Calculated properties

crystal	symmetry	functional	result
zinc tetracyanoborate	P3̄m1, trigonal	r²SCAN+rVV10	rms atomic displacement of zinc per Cartesian direction at 0 K 0.051 Å; rms atomic displacement of boron per Cartesian direction at 0 K 0.062 Å; rms atomic displacement of carbon per Cartesian direction at 0 K 0.071 Å; rms atomic displacement of nitrogen per Cartesian direction at 0 K 0.083 Å
BaCuFeF₇	Cc, monoclinic	r²SCAN+U	rms atomic displacement of barium per Cartesian direction at 0 K 0.040 Å; rms atomic displacement of copper per Cartesian direction at 0 K 0.044 Å; rms atomic displacement of iron per Cartesian direction at 0 K 0.041 Å; rms atomic displacement of fluorine per Cartesian direction at 0 K 0.066 Å
Cs6K3GaSb4	P63/mmc	r²SCAN+rVV10	rms atomic displacement of cesium per Cartesian direction at 0 K 0.053 Å; rms atomic displacement of potassium per Cartesian direction at 0 K 0.068 Å; rms atomic displacement of gallium per Cartesian direction at 0 K 0.049 Å; rms atomic displacement of antimony per Cartesian direction at 0 K 0.047 Å
CuIn₅S₈	C2, monoclinic	DFT (r2SCAN)	rms atomic displacement of copper per Cartesian direction at 0 K 0.057 Å; rms atomic displacement of indium per Cartesian direction at 0 K 0.043 Å; rms atomic displacement of sulfur per Cartesian direction at 0 K 0.055 Å